amorphous-phase InGaZnO4, O atom (neighbours Ga at 1.87 Å (which has 4 O), Ga at 1.87 Å (4 O), In at 2.13 Å (4 O); 2.81 Å from the defect) at an O vacancy holding one H (charge +1; as H on metal; the missing O was bonded to 3 In and 1 Ga; nearest metals In at 2.2 Å, Ga at 2.3 Å, In at 2.3 Å, In at 2.7 Å and Ga at 3.6 Å) / HSE06 ΔSCF on r2SCAN geometries (remark: not checked against measurements; a learned potential made the glass; without the cell's charged background, about 0.2 eV higher per unit of positive charge) / core-level O 1s binding-energy shift (relative to its element's mean in the defect-free film): 0.43 eV